Computed values

At the r2SCAN meta-GGA level, V_O with 2 N substituting for 2 adjacent O, near the amorphous Al$_2$O$_3$/amorphous InGa$_3$Zn$_2$O$_8$ interface (0.7 Å into the amorphous Al2O3 from interface 1) (remark: one site in one model; the glass itself may hold the carrier; the same calculation in HSE06 missed its lab check) shows a transition level above valence band of amorphous InGa3Zn2O8 (+3/+2) of 0.81 eV.
At the HISS level, H interstitial near the amorphous HfO$_2$/amorphous InGa$_3$Zn$_2$O$_8$ interface (1.4 Å into the amorphous InGa3Zn2O8 from interface 1, bonded to 1 O at charge +1, bonded to 1 In + 1 Zn at charge -1) (remark: one site in one model; a metastable level in HSE06; includes a wider rearrangement of the stack; the same calculation in HSE06 missed its lab check) shows a transition level above valence band of amorphous InGa3Zn2O8 (0/-1) of 2.23 eV.